First-principles data

[HSE06] monoclinic In2S2Br (C2/m, #12): calculated smallest direct gap = 2.31 eV